Computed values

crystal, symmetry, theory, remark, ΔH_mix relative to AuIn2 (Fm-3m) and NiIn2 (Fm-3m) [meV/atom]
NiAuIn4, #123, OFR2, doubtful: the cell and its end members may not have kept one structure, 1.573